Within HSE06 on r²SCAN geometries, an O atom (bonded to 1 In, 1 Ga and 2 Zn at 1.87 to 2.29 Å) in InGaZnO₄ in a low-density amorphous state at 5.53 g/cm³ (defect-free, quenched sample 6) (remark: such values missed their lab check; a learned potential made the glass) is found to have a ¹⁷O quadrupolar coupling constant C_Q of 1.50 MHz.